cubic Sc₄P₃ (I4̄3d) (temperature: 1000, phases: crystal) was studied in r2SCAN meta-GGA, where its volume of the crystal at 1000 K, by ab initio dynamics equals 18.62 Å³ per atom.